Calculated properties

aqueous cleavage of the Sn-O bond of Sn(OH)3-OGa(OH)2(H2O) (a cluster model of an oxide of In, Ga, Zn or Sn, such as IGZO or ITO) by HF2⁻, explicit solvation by 3 extra H2O, etchant conc. 1 M, alternate mechanism to the lowest found, via initial addition of the new ligand to the metal
functional: LC-ωPBE-D3(BJ)/SMD//B3LYP-D4
remark: this method missed its lab check; the metal has fewer neighbors than in many solids, so may react far more easily than its film; the metal may hold too few waters; ωB97M-V's barriers on metals are below measured ones; forms with a further bridge, which can be much lower, were left out
free energy of activation ΔG_act (25 °C, max. rise from reactants or any prior minimum): 54.8 kJ mol⁻¹

hydrogenated amorphous silicon carbonitride (a-SiCN:H, 39 at.% H, Si₃₆N₂₂C₂₈H₅₄ cell), reaction Si-N + CH3OH → Si-OCH3 + H-N of one molecule with one Si-N bond, reaction at one typical 1.76 Å bond, where the attacked Si has 4 N ligands and the departing N binds 1 H and 2 Si at 112° and 113° to that bond
functional: PBE0-D3(BJ) on r2SCAN+rVV10 geometries
remark: the glass is a bond-switching model; the highest of 2 saddles
computed supercell bandgap at the Γ point in the transition state: 5.53 eV